Computed values

compound & system & theory & remark & segregation energy referenced to an interstitial site in bulk CoSi (negative values favor segregation) [eV] \\
\hline
interstitial H at the coincidence interface of B20 CoSi(001) with Ti-terminated TiN(111) & most stable interstitial site, one solute atom per 1.15 nm², matched at 6:15 surface cells, rotated by 0°, TiN strained by 1.5% and -2.4% & r2SCAN & not checked against measurements; an idealized interface, with no sites tried inside the TiN; r2SCAN probably overstates its magnetism; the host has moments that may be an artifact; the interface was relaxed in a higher electronic state & -1.20 \\